clean anatase TiO$_2$ (001) slab, etch step *TiCl3 + HCl(g) → *TiCl3-Cl + H (on 1 Cl) (HCl splitting its H-Cl bond; once the site has reacted with 3 HCl), 1.28 nm² cell by ωB97M-V//r²SCAN+rVV10 (remark: not checked against measurements; a barrierless path may exist; a higher saddle may lie on the way; the saddle covers only a later part of the step; the surface is metastable, as it has a lower form) => activation barrier (from the adsorbed state) 0.18 eV, transition-state energy (relative to the separated reactants) -0.29 eV, overall barrier (largest rise from any state to a later one) 0.18 eV
baddeleyite-type HfO$_2$, complex formed by an interstitial F atom and a Nb substitutional on Hf (F$_\text{i}$–Nb$_\text{Hf}$), in its lowest form at each charge by DD-r²SCAN (remark: not checked against measurements) => relaxation volume (charge +1, Fermi level at the valence band top) -3.9 Å³, relaxation volume (charge +1, Fermi level at the conduction band bottom) -2.7 Å³
alpha-GaN, complex formed by a Cd substitutional on Ga and an As substitutional on N (Cd$_\text{Ga}$–As$_\text{N}$), charge 0, spin 1/2, about Cs symmetry, nucleus: Ga with 3 N at 1.92 to 1.94 Å and 1 As at 2.27 Å, 2.27 Å from the atom with the most spin, mean of 2 alike by r²SCAN on HSE06 geometries (remark: the isotropic part lacks core polarization; in a test radical the isotropic part was over 25% off the all-electron value) => isotropic ⁶⁹Ga hyperfine coupling a -45.5 MHz, axial ⁶⁹Ga hyperfine coupling b (A∥ = a + 2b) 1.83 MHz
amorphous In-Ga-Zn oxide (In:Ga:Zn = 3:1:1), Zn atom (neighbours O at 1.89, 1.96 and 2.05 Å; H at 1.61 Å; nearest metal In at 2.93 Å; 1.61 Å from the defect) at interstitial H (charge -1; as H on metal; nearest metals Zn at 1.6 Å, In at 1.9 Å, In at 3.0 Å, In at 3.4 Å and In at 3.5 Å) by LAK on r²SCAN geometries (remark: such values missed their lab check; a learned potential made the glass; usually not the lowest form at this charge) => quadrupole coupling C_Q of ⁶⁷Zn -24.2 MHz, field-gradient asymmetry η 0.65
Mo(110) (clean surface), Cl atom (in Cl3Ta; bonded to Ta) of reacted TaCl5 (split into Cl3Ta (on Mo) and 2 × Cl (on Mo)), coverage 0.89 per nm² by PBEsol ΔSCF on r²SCAN+rVV10 geometries (remark: not checked against measurements; other products may be lower; a charge-transfer final state, so the main line may lie higher) => core-level Cl 2p3/2 binding-energy shift (relative to Cl bonded to Ta in gaseous TaCl5, a mean over 5 such atoms, after adding the adsorbate-free surface's work function) -2.56 eV
ZnO in the flat-layer P6_3/mmc-type hexagonal structure (planarity imposed), 8.33% of cation sites occupied by Be, clamped to the wurtzite phase's (0001) plane at -2% biaxial strain, one quasi-random Zn44Be4O48 cell by DFT-LDA (remark: not checked against measurements) => energy relative to the wurtzite film 341.8 meV per formula unit
beta-Si$_3$N$_4$, interstitial Ir atom (Ir$_\text{i}$), charge -2, spin 1/2, about C3h symmetry, nucleus: Si with 4 N at 1.72 to 1.74 Å, 6.05 Å from the atom with the most spin, mean of 6 alike by DD-PBE0 on HSE06 geometries (remark: this charge is never the stable one; the isotropic part lacks core polarization) => isotropic ²⁹Si hyperfine coupling a -1.13 MHz, axial ²⁹Si hyperfine coupling b (A∥ = a + 2b) -0.05 MHz
amorphous In-Ga oxide (In:Ga = 1:5), In atom (bonded to 5 O; 2.61 Å from the defect) at an O vacancy holding two H (charge +2; as one H on metal and a hydroxyl; the missing O was bonded to 3 Ga; nearest metals Ga at 1.9 Å, Ga at 1.9 Å, Ga at 3.1 Å, Ga at 3.8 Å and Ga at 3.9 Å) by r2SCAN meta-GGA (remark: such values missed their lab check, which had only other elements; a learned potential made the glass) => quadrupole coupling C_Q of ¹¹⁵In -232 MHz, field-gradient asymmetry η 0.18
gas-phase ligand exchange via proton transfer InCl$_3$ + CH$_3$CH(CH$_3$)OH → In(CH$_3$CH(CH$_3$)O)Cl$_2$ + HCl by collision-limit rate theory on PW6B95-D3(BJ)//ωB97X-D3(BJ) (remark: the same calculation in ωB97M-V missed its lab check on rates; no saddle was found, and the real rate may be far lower) => log10 of an upper bound on the rate constant in cm³ molecule⁻¹ s⁻¹ (100 °C, high-pressure limit) -21.2, log10 of an upper bound on the rate constant in cm³ molecule⁻¹ s⁻¹ (200 °C, high-pressure limit) -19.0, log10 of an upper bound on the rate constant in cm³ molecule⁻¹ s⁻¹ (300 °C, high-pressure limit) -17.6, log10 of an upper bound on the rate constant in cm³ molecule⁻¹ s⁻¹ (400 °C, high-pressure limit) -16.6
gas-phase dissociative ionization e⁻ + MnCp(CO)2(NH3) → Mn(CO)2(NH3) + Cp⁺ + 2 e⁻ by ωB97M-V//ωB97X-D3(BJ) (remark: not checked against measurements; the double hybrid and the other functionals disagree; spin-contaminated) => thermochemical threshold energy at 0 K 12.20 eV
cubic ordered In$_{0.25}$Al$_{0.75}$As (space group P$\bar{4}$3m), interstitial Mo atom (Mo$_\text{i}$), an ordered alloy by r²SCAN with HSE06 band edges (remark: a lower state may be missing; such peaks were too low in GaN) => emission peak if radiative (electron capture at charge +1) 0.94 eV
4H-SiC, complex formed by a Cl substitutional on C and an As substitutional on Si (Cl$_\text{C}$–As$_\text{Si}$), 4H polytype, charge +1, spin 1/2, on the hexagonal site of C and the hexagonal site of Si, about Cs symmetry, nucleus: C with 4 Si at 1.83 to 1.90 Å, 1.83 Å from the atom with the most spin by r²SCAN on HSE06 geometries => net spin on the atom (in its Voronoi cell) 0.026 electrons
wurtzite AlN (space group P63mc), Si on Al's site next to a vacancy of Al, charge -1, spin 1/2, about C1 symmetry, nucleus: Al with 4 N at 1.89 to 1.90 Å, 4.62 Å from the atom with the most spin by HSE06 hybrid DFT => quadrupole coupling eQVzz/h of ²⁷Al 1.70 MHz, field-gradient asymmetry η 0.34, net spin on the atom (in its Voronoi cell) 0.004 electrons, net s spin on the atom (in its PAW sphere) 0.001 electrons, net p spin on the atom (in its PAW sphere) 0.002 electrons, net d spin on the atom (in its PAW sphere) 0.001 electrons
an extra Ge atom in silicon-rich hydrogenated amorphous silicon nitride (SiN:H) with 13% H, charge 0, mean over cells' lowest sites by r2SCAN meta-GGA (remark: this method missed its lab check; the glass is a bond-switching model) => distance from Ge to its nearest atom 1.73 Å
aqueous conversion of [FeCl2(OH)(H2O)2]⁻ (trigonal bipyramidal, quintet) to [FeCl2(OH)]⁻ (trigonal planar, quintet), balanced by liquid water by PBE0-D3(BJ)/SMD//B3LYP-D4 with no outer waters (remark: not checked against measurements) => standard Gibbs energy change at 25 °C -2.1 kJ/mol
the reaction Ru(cymene)(chd)* → Ru(cymene)* + chd* on Ru(10-15) precovered with 5.9 CO per nm², 1.69 nm² cell, chd: 1,3-cyclohexadiene, cymene: p-cymene by r²SCAN+rVV10//rev-vdW-DF2 (remark: the same calculation in rev-vdW-DF2 missed its lab check on clean surfaces' barriers; an adsorbate's ring lies on the surface, and has nearly left its metal) => activation barrier from the adsorbed reactant 0.66 eV
cubic Au (space group Fm$\bar{3}$m), suspended (111)-oriented film, 0.71 nm in thickness,, 3 atomic layers, with 6.8 O atoms/nm² adsorbed in an ordered layer on the top face by PBEsol + non-self-consistent spin-orbit coupling on rescaled r²SCAN geometries (remark: partly reconstructed from the ideal cut) => density of states at the Fermi level (per atom of the conductor) 0.286 states/(eV atom)
SiH3 adsorbed on Si-terminated MnP-type RhSi(011) (axes b < a < c) precovered with 4.4 CH2CHCH2 per nm², 1.58 nm² cell by r²SCAN+rVV10//rev-vdW-DF2 (remark: the same calculation in rev-vdW-DF2 missed its lab check on clean surfaces; an adsorbed state may be short-lived) => change in adsorption energy from the clean surface (positive if weaker) 0.31 eV
tetragonal Al$_3$Hf (space group I4/mmm), suspended (112)-oriented film, 0.47 nm in thickness,, D022 structure, 2 atomic layers by PBEsol on rescaled r²SCAN geometries (remark: this method missed its lab check on elements' work functions) => work function 4.16 eV
β-Ga2O3 (space group C2/m), Mn on Ga's site, charge -1, spin 5/2, on the Ga site with 6 O at a mean 2.00 Å, about Cs symmetry, nucleus: Ga with 4 O at 1.84 Å, 3.49 Å from the atom with the most spin, mean of 2 alike by HSE06 hybrid DFT (remark: the isotropic part lacks core polarization) => isotropic ⁶⁹Ga hyperfine coupling a 3.41 MHz, axial ⁶⁹Ga hyperfine coupling b (A∥ = a + 2b) 0.39 MHz
surface-hydroxylated m-ZrO$_2$($\bar{1}$11) (4.5 OH_br/nm²), surface Zr atom (bonded to 6 O, and to Cl of the adsorbate; 1.2 Å below the adsorbate-free surface's top heavy atom) beside intact adsorbed TaCl5, coverage 0.75 per nm² by r²SCAN ΔSCF on r²SCAN+rVV10 geometries (remark: its lab check passed, but had no case like this; its calibration, in a metal, may not carry over; a bond of the surface opens; less sure for a transition metal in a compound) => core-level Zr 3d5/2 binding energy (from the vacuum level of the adsorbate-free surface, calibrated to one measured line) 186.60 eV
distorted form of the adsorbate-free c-TaN(100) surface, F atom (in CF2; bonded to C; one of 2 alike) of reacted CF3 (split into CF2 (on Ta) and F (on Ta)), coverage 0.65 per nm² by r²SCAN ΔSCF on r²SCAN+rVV10 geometries (remark: not checked against measurements; the thin slab distorts; the surface is metastable, as it has a lower form; the slab is probably too thin, so it may be 0.4 eV off; other products may be lower) => core-level F 1s binding-energy shift (relative to F bonded to H in gaseous HF, after adding the adsorbate-free surface's work function) -5.61 eV, initial-state part of the F 1s shift (relative to F bonded to H in gaseous HF, after adding the adsorbate-free surface's work function) -1.10 eV, final-state (screening) part of the F 1s shift (relative to F bonded to H in gaseous HF, after adding the adsorbate-free surface's work function) -4.51 eV
tetragonal ZrSiO$_4$ (space group I4$_1$/amd), K$_\text{i}$ diffusion, path: the lowest for long-range travel along one line, charge +1 by r2SCAN meta-GGA (remark: not checked against measurements) => migration barrier at a hydrostatic volume change of -1.5% 0.063 eV, migration barrier at a hydrostatic volume change of +1.5% 0.034 eV, migration barrier at -2% biaxial strain in the (001) plane 0.090 eV, migration barrier at +2% biaxial strain in the (001) plane 0.013 eV, migration barrier at -1% strain under uniaxial stress along [100] in the most favourable orientation 0.054 eV, migration barrier at +1% strain under uniaxial stress along [100] in the most favourable orientation 0.041 eV
non-crystalline In–Ga–Zn oxide with [In]:[Ga]:[Zn] = 1:2:1, O atom (bonded to 2 In and 1 Ga; 3.02 Å from the defect) at an O vacancy holding one H (charge -1; as H on metal; the missing O was bonded to 2 In, 1 Ga and 1 Zn; nearest metals Zn at 1.9 Å, In at 2.3 Å, In at 2.3 Å, Ga at 2.5 Å and In at 3.4 Å) by LAK on r²SCAN geometries (remark: such values missed their lab check; a learned potential made the glass; it may ionize in a larger cell; metals trap two of the electrons, and in HSE06 such forms are almost never as stable as charge +1) => quadrupole coupling C_Q of ¹⁷O 3.12 MHz
inward diffusion of C at the Al-terminated θ-CuAl2(001) surface, 1.4 C atoms/nm², from its most stable site up to 2.15 Å deep to that 2.15 to 5 Å deep by r²SCAN+rVV10 + harmonic transition-state theory on rescaled rev-vdW-DF2 geometries and vibrations (remark: not checked against measurements) => log10 of the rate constant in s⁻¹ (200 °C) 7.3, log10 of the rate constant in s⁻¹ (300 °C) 8.3, log10 of the rate constant in s⁻¹ (400 °C) 9.0
the reactant complex of the gas-phase protolysis InCl2I + HI → InClI2 + HCl, singlet by r²SCAN-D4//ωB97X-D3(BJ) (remark: not checked against measurements) => enthalpy at 298 K relative to the separated reactants -29.3 kJ/mol
5-atom niobium nucleus on the clean MgO(100) surface, lowest form found, unreacted with the surface by rev-vdW-DF2 (remark: the same calculation in r2SCAN+rVV10 missed its lab check) => binding energy per atom against isolated adatoms (positive if bound) 3.17 eV, energy to detach one atom as an isolated adatom 3.64 eV, energy per atom relative to the bulk metal 2.52 eV, energy to split into adsorbed clusters of 3 and 2 atoms 4.17 eV
gas-phase dissociative ionization e⁻ + GeCl(NMe2)2 → GeCl(NMe2) + NMe2⁺ (rearranged) + 2 e⁻ by B2GP-PLYP-D3(BJ)//ωB97X-D3(BJ) (remark: not checked against measurements) => thermochemical threshold energy at 0 K 6.68 eV
a single Sb adatom at an A step (with a square microfacet) of Pd(111) by transition-state theory on PBEsol (remark: the same calculation in r2SCAN+rVV10 missed its lab check on barriers; only a scale, as the barrier is under 3 kT) => rate per path of hopping on the terrace (250 °C) 1.7e+11 s⁻¹, rate per path of hopping on the terrace (400 °C) 3e+11 s⁻¹
amorphous indium zinc oxide with an atomic In:Zn ratio of 2:1, In atom (bonded to 5 O and 1 H; to 6 O without the defect; 1.86 Å from the defect) at interstitial H (charge -1; as H on metal; nearest metals Zn at 1.7 Å, In at 1.9 Å, In at 2.7 Å, In at 3.1 Å and In at 3.2 Å) by r2SCAN meta-GGA (remark: not checked against measurements; a learned potential made the glass; usually not the lowest form at this charge; without the cell's charged background, about 0.2 eV higher per unit of positive charge; with the core hole its sign may differ) => initial-state In 1s binding-energy shift (relative to its element's mean in the defect-free film) -0.32 eV, initial-state In 1s binding-energy shift (relative to the same atom without the defect) 0.04 eV
cubic In$_2$O$_3$, complex formed by a Zn substitutional on In and a N substitutional on O (Zn$_\text{In}$–N$_\text{O}$), charge +2, spin 1, on the In site with 6 O at a mean 2.19 Å, about C1 symmetry, nucleus: In with 5 O at 2.09 to 2.18 Å, 2.68 Å from the atom with the most spin by r²SCAN on HSE06 geometries => quadrupole coupling eQVzz/h of ¹¹⁵In 286 MHz, net spin on the atom (in its Voronoi cell) 0.014 electrons
cubic RuSi (space group Pm$\bar{3}$m), Na substitutional on Si (Na$_\text{Si}$), rich limits set by the pure elements or spontaneous vacancies, ignoring other compounds by r2SCAN meta-GGA (remark: not checked against measurements; may not be converged with the cell's size) => solution energy (Ru-rich, Na from bulk Na) 0.86 eV, solution energy (Si-rich, Na from bulk Na) 1.13 eV